{"compound": "tetragonal NiCuAl2 (110)", "space_group": "P4/mmm", "system": "t_film = 10.2 Å", "method": "DFT-PBE", "density of states N(E) averaged over approximately EF ± 0.2 eV [states/eV per atom]": 0.355}
{"compound": "monoclinic TiGeSi (001)", "space_group": "C2/c", "system": "t_film = 10.9 Å", "method": "DFT-PBEsol", "density of states N(E) averaged over approximately EF ± 0.2 eV [states/eV per atom]": 0.682}